Computed values

PBEsol run on ZrNi4Zn (F-43m), neutral Ni vacancy, 24-atom cell, from the pure elements finished: formation energy = 1.7 eV
PBE run on Ga2AlN2P (Cm) finished: lattice parameter a = 12.80 Å, b lattice parameter = 3.398 Å, c = 8.145 Å, β angle of the conventional unit cell = 106.1 °